[PBEsol] wurtzite ZnO with Li on 4.17% of the cation sites and Ga on 4.17% of the cation sites, stress-free, one quasi-random Zn44Li2Ga2O48 cell, uniform polarization reversal through the layered hexagonal structure (remark: the same calculation in r2SCAN+rVV10 missed its lab check; real films switch at far lower fields): E_c,int from the path's maximum slope, forward direction = 18.6 MV/cm, backward-switching intrinsic E_c, from the steepest gradient of the energy–polarization path = 17.7 MV/cm
[r²SCAN] P42/nmc tetragonal modification of ZrO₂, ε_xx = ε_yy = +3% referred to the polar phase's (101) plane, this phase's own lowest-energy orientation (remark: not checked against measurements; the tetragonal cell is distorted, and is tetragonal only on average): pseudocubic lattice parameter, shortest axis = 5.081 Å, second-longest pseudocubic lattice parameter = 5.224 Å, longest pseudocubic lattice parameter = 5.254 Å
[RPBE//r²SCAN+rVV10] otherwise H-passivated Ge(110) surface, reaction H2S(g) → SH* + H* (dissociative adsorption) at two bonded surface atoms (bare Ge and bare Ge), surface supercell of 1.36 nm² (remark: r2SCAN+rVV10 missed its lab check on barriers): activation energy with respect to the adsorbed reactant = 0.47 eV, TS energy vs. separated reactants = 0.37 eV, reverse reaction barrier = 1.39 eV
[ωB97M-V//r²SCAN+rVV10] methyl-terminated amorphous SiO₂ with residual OH (2.8 Si-CH₃ and 1.4 OH per nm²), a model of SiOCH, reaction OH* + MeSO3H → O3SMe* + H2O (MeSO3H = methanesulfonic acid), supercell area of 1.45 nm² (remark: not checked against measurements; one patch of a glass that a learned potential made; the slab may have a lower form): ΔE_r for forming the adsorbed products from the non-interacting reactants = -0.69 eV, overall reaction energy, separated reactants to separated products = -0.31 eV, energy cost of desorbing the volatile by-product = 0.37 eV
[r²SCAN ΔSCF on r²SCAN+rVV10 geometries] bare Co(0001), surface Co atom (bonded to 9 Co, and to Mo of the adsorbate; 0.1 Å below the adsorbate-free surface's top heavy atom) beside the adsorbed product of the step MoO2Cl* → MoO2* + Cl* (earlier: MoO2Cl2 dissociates at its bond to Cl), coverage 1.19 per nm² (remark: its lab check passed, but had no case like this; the product may have lower forms; about the mean of a spin-split line): binding energy offset of the cobalt 2p3/2 photoemission peak from the substrate's own peak = 0.16 eV, initial-state component of the Co 2p3/2 binding energy shift with respect to the substrate line = 0.03 eV, final-state term of ΔE_B(Co 2p3/2) relative to the substrate peak = 0.13 eV
[harmonic transition-state theory on optB88-vdW//rev-vdW-DF2] reaction Ru(C2H5)Cp(CO)2* + O* → Ru(C2H5)(CO)2* + cyclo[CH(O)CHCHCHCH]* on Ru(0001) (remark: the same calculation in rev-vdW-DF2 missed its lab check on barriers; only an estimate, as no saddle converged): 200 °C forward rate constant per site at unit coverages, log10(k/s⁻¹) = -2.9, 300 °C forward rate constant per site at unit coverages, log10(k/s⁻¹) = 0.1, 400 °C forward rate constant per site at unit coverages, log10(k/s⁻¹) = 2.3, 300 °C reverse rate constant per site at unit coverages, log10(k/s⁻¹) = 0.8
[LAK on r²SCAN geometries] a-InGaZnO₄, O atom (bonded to 1 In, 1 Ga and 2 Zn; 3.46 Å from the defect) at an O vacancy (charge 0; the missing O was bonded to 1 Ga and 3 Zn; nearest metals Zn at 1.7 Å, Zn at 1.8 Å, Ga at 1.8 Å, Zn at 2.6 Å and In at 3.4 Å) (remark: such values missed their lab check; a learned potential made the glass): nuclear quadrupole coupling constant C_Q of ¹⁷O = 1.80 MHz
[RPBE//rev-vdW-DF2] NiCl₂ on Ni-terminated δ-Ni₂Si(100), axes b < a < c (remark: the same calculation in rev-vdW-DF2 missed its lab check on binding energies): adsorption Gibbs free energy ΔG_ads(T, p) at T = 200 °C and p = 10 Pa, harmonic approximation = -1.44 eV, adsorption Gibbs free energy ΔG_ads(T, p) at T = 300 °C and p = 10 Pa, harmonic approximation = -1.17 eV, adsorption Gibbs free energy ΔG_ads(T, p) at T = 400 °C and p = 10 Pa, harmonic approximation = -0.91 eV